Computed values

With r²SCAN + defect scattering theory, we obtain for YAl₃ [P6₃/mmc, #194] (remark: not checked against measurements; this defect holds the excess only below a site fraction of about 9e-10 at 400 °C) a ρ0 per at.% excess Y (dilute limit, Al vacancies) of 153 uOhm cm.
With DFT-PBEsol, we obtain for a single C adatom on Pd(111) (remark: the same calculation in r2SCAN+rVV10 missed its lab check on barriers) a lowest-barrier direction's hop activation energy of 0.650 eV.
With DFT-PBEsol, we obtain for the Σ13 (431)[-111] symmetric tilt grain boundary in diamond-cubic C (remark: from thin grains and few k-points, so it can be tenths of an eV off; the cell has a built-in field) a highest occupied level relative to the bulk valence band maximum of -0.14 eV and a lowest unoccupied level relative to the bulk conduction band minimum of -0.15 eV.
With r²SCAN+rVV10, we obtain for the ligand transfer F* + Ga(CH3)3 → CH3* + GaF(CH3)2, which hands CH3 to a top Si atom (originally bonded to 3 O and 1 F) on SiO₂(101) (α-cristobalite) with 4.9 F nm⁻² (1.63 nm² surface cell) a difference in zero-point energy between the transition state and the adsorbed state (TS minus adsorbed) of 0.02 eV, a difference in zero-point vibrational energy between the transition state and the separated reactants of 0.06 eV, a ZPE contribution to the adsorption energy of the unreacted adsorbed state of 0.04 eV and a ΔZPE of reaction (separated reactants → separated products) of 0.03 eV.
Calculations on the gas-phase dissociation GeH2(OMe)2 → GeH(OMe)2 + H with CCSD(T)//ωB97X-D3(BJ) (remark: not checked against measurements) yield a dissociation energy at 0 K of 3.59 eV.
Calculations on the gas-phase dissociation PtMe2 → PtMe + CH3 with CCSD(T)//ωB97X-D3(BJ) (remark: not checked against measurements; includes a large, rough spin-orbit shift) yield a dissociation energy at 0 K of 2.78 eV.
Calculations on gaseous CdH2 (name: cadmium dihydride) with CCSD(T)//ωB97X-D3(BJ) (remark: not checked against measurements; the ion is at best metastable) yield an adiabatic electron affinity of -0.20 eV and a negative-ion vertical detachment energy of 0.26 eV.
Calculations on a •C≡Si_3 centre near the polar-face 4H-SiC/SiO₂ interface (0.8 Å into the 4H-SiC from interface 2, the C face, (000-1), of 4H-SiC against SiO2, total charge 0, reaction: C• + H2 → C-H + H) with RPBE (remark: one path at one site in one model; the products have a lower arrangement; the same calculation in HSE06 missed its lab check) yield an Ea,rev of 0.06 eV and a ΔE_rxn of -0.04 eV.
With ωB97M-V/C-PCM//B3LYP-D4, we obtain for the aqueous cleavage of the Ge-Ge bond of GeH2(OH)-GeH3 (a cluster model of germanium) by water (3 further explicit waters, in pure water, direct path with no adduct) (remark: this method missed its lab check; the change with temperature is unreliable; ωB97M-V's barriers for Ge and SiGe are far above those from measured etch rates) a log₁₀(k_TST/s⁻¹) per bond (pure H₂O, 80 °C) of -10.8 and a log₁₀(k_TST/s⁻¹) per bond (pure H₂O, 160 °C) of -7.8.
Calculations on the band of the rock of CH3 bonded to C (mixed with the C-C stretch of CH3 bonded to C; rock of CH3 bonded to N; the 4th highest in wavenumber of 4 such; 2 modes per cell) at the reacting site after the step Si-H* + Hf(NEtMe)4 → Si-Hf(NEtMe)3* + HNEtMe on (2×1)-reconstructed Si(100) surface with each dimer atom capped by a single H (cell area 1.2 nm²) with DFT-PBEsol (remark: not checked against measurements; the product may have lower forms) yield an IIR per cell (E ⊥ surface) of 4.1 km/mol.
With hybrid DFT (HSE06), we obtain for an O vacancy with added H and F near the interface of amorphous HfO2 on amorphous In3GaZn2O8 (0.5 Å into the amorphous In3GaZn2O8 from interface 1) (remark: one site in one model; a lower structure may be missing; not checked against measurements) an E_pass (H₂ and F₂ molecular references, < 0 if exothermic) at EF = E_midgap of amorphous In₃GaZn₂O₈ of -5.43 eV and a passivation reaction energy (negative if exothermic) from HF (Fermi level at mid-gap of amorphous In3GaZn2O8) of -2.53 eV.
With HSE06 on r²SCAN geometries, we obtain for a Zn atom (bonded to 4 O; 3.97 Å from the defect) at an O vacancy (charge 0; the missing O was bonded to 3 Ga; nearest metals Ga at 1.7 Å, Ga at 1.9 Å, Ga at 2.4 Å, Ga at 2.8 Å and Zn at 3.3 Å) in a-InGaZnO₄ model prepared by cooling at 3 K/ps (remark: such values missed their lab check; a learned potential made the glass) a ⁶⁷Zn quadrupolar coupling constant C_Q of 31.7 MHz.
Calculations on the reaction In* + 3 F* + 2 SiBr4(g) → In vacancy + InFBr2(g) + 2 SiFBr3(g) at a top In atom (originally bonded to 6 F) on InF₃(011̄2) slab (1.17 nm² surface cell) with ωB97M-V//r²SCAN+rVV10 (remark: r2SCAN+rVV10 missed its lab check on which materials etch) yield an overall reaction energy per removed atom of 2.07 eV.
Calculations on the first transition state in the aqueous oxidation of the Si-C bond of Si(OSiH3)3-CH3 (a cluster model of a low-k organosilicate) by peracetic acid (3 further explicit waters, etchant at 1 mol/L, multistep oxidation; at this point: Si-O forms and 3 H transfers) with ωB97M-V/SMD//B3LYP-D4 yield a Si-C WBO (bond to leaving group) of 0.79, a q_IAO(central Si) of 1.76 e, an IAO-derived partial atomic charge on the C being displaced of -0.91 e and a forming-bond Si–O Wiberg index of 0.38.
With hybrid DFT (HSE06), we obtain for Mo on Ti's site in cubic SrTiO3 [Pm-3m] an upper limit of the stable charge-state range of 2 e and a lowest stable defect charge state of -1 e.
With B2GP-PLYP-D3(BJ)//ωB97X-D3(BJ), we obtain for gaseous Rh(Me-amd)(CO)2 (name: dicarbonyl(N,N'-dimethylacetamidinato)rhodium) (remark: not checked against measurements) a vertical ionization energy of 7.84 eV, an IP_ad of 7.47 eV, an adiabatic electron affinity of 0.45 eV and a negative-ion vertical detachment energy of 1.51 eV.
Calculations on a Zn atom (bonded to 4 O; 3.64 Å from the defect) at an O vacancy holding one H (charge +1; as H on metal; the missing O was bonded to 1 In and 4 Zn; nearest metals Zn at 1.8 Å, Zn at 2.2 Å, In at 2.2 Å, Zn at 2.6 Å and Zn at 2.7 Å) in amorphous InZnO_x (In/Zn = 1/5) with HSE06 on r²SCAN geometries (remark: such values missed their lab check; a learned potential made the glass) yield a ⁶⁷Zn quadrupolar coupling constant C_Q of -16.5 MHz.
With transition-state theory on rev-vdW-DF2 with r²SCAN+rVV10's prefactor, we obtain for a single Au atom adsorbed on clean orthorhombic NiSi(010) (Pnma axes, b shortest) (remark: the same calculation in r2SCAN+rVV10 missed its lab check on barriers; the thin slab distorts; the surface is metastable, as it has a lower form) a k_hop,2 per path, second-easiest direction (T = 25 °C) of 2.3e-07 s⁻¹, a k_hop,2 per path, second-easiest direction (T = 100 °C) of 0.0015 s⁻¹, a k_hop,2 per path, second-easiest direction (T = 250 °C) of 32 s⁻¹ and a k_hop,2 per path, second-easiest direction (T = 400 °C) of 8100 s⁻¹.
Calculations on the R3m phase of InGaZnO₄ with aluminum impurities occupying 4% of the zinc lattice sites (4.9×10²⁰ per cm³) (crystal with separate Ga and Zn layers, neutral dopants in a periodic supercell, undoped r2SCAN lattice parameters, without SOC) with TASK on r²SCAN geometries (remark: the same calculation in HSE06 missed its lab check) yield a Fermi energy EF above the valence-band maximum (VBM) of 3.376 eV, a blue shift of the absorption edge of 0.714 eV, an electron optical effective mass of 0.370 m_0 and a plasma energy Ep without background dielectric screening of 1.35 eV.
With DFT-PBEsol, we obtain for P42/nmc tetragonal Hf₀.₅Zr₀.₅O₂ containing 6.25% titanium on the metal sites (stress-free, Hf₁₅Zr₁₅Ti₂O₆₄ SQS supercell, one configuration) (remark: not checked against measurements; the cell is held, and may deform if free) a tr(ε∞)/3 of 5.44.
With ωB97M(2)//PBE0-D3(BJ), we obtain for the gas-phase reaction CrCp2 → CrCp + Cp (remark: not checked against measurements; far from the other functionals; a ground state's spin is unsure) a BDE_298 of 455.3 kJ/mol.
Calculations on an Al atom (bonded to O and 2 C, and to O of the surface) of intact adsorbed AlMe2(OiPr) on Ir(111), with a quarter layer of O in fcc hollows (2×2) (coverage 0.98 per nm²) with r²SCAN ΔSCF on r²SCAN+rVV10 geometries (remark: not checked against measurements; at best metastable, as a reacted form is lower) yield a core-level Al 2p3/2 binding-energy shift (relative to Al bonded to O and 2 C in gaseous AlMe2(OiPr), after adding the adsorbate-free surface's work function) of -1.40 eV, an initial-state part of the Al 2p3/2 shift (relative to Al bonded to O and 2 C in gaseous AlMe2(OiPr), after adding the adsorbate-free surface's work function) of 0.59 eV and a final-state (screening) part of the Al 2p3/2 shift (relative to Al bonded to O and 2 C in gaseous AlMe2(OiPr), after adding the adsorbate-free surface's work function) of -1.99 eV.
With DFT-PBEsol, we obtain for interstitial N at the Σ3 (112)[11̄0] symmetric tilt grain boundary in CsCl-type RuAl (solute coverage 1.15 atoms/nm²) (remark: not checked against measurements) a ΔE_seg, most stable site, referenced to the like site in bulk RuAl (negative for binding) of -1.06 eV.
Calculations on ligand exchange in water ([Cu(H₂O)₄]⁺ + CN⁻ ⇄ [Cu(CN)(H₂O)₃] + H₂O) (ligand, in any protonation state: cyanide) with ωB97M-V/SMD//B3LYP-D4 with 12 explicit outer waters plus a DLPNO-CCSD(T) correction found without them (remark: the same calculation in ωB97M-V/SMD missed its lab check; the method's mean absolute error on like measurements is 2.3 log units) yield a log stability constant (log₁₀ K) at 25 °C of 15.9.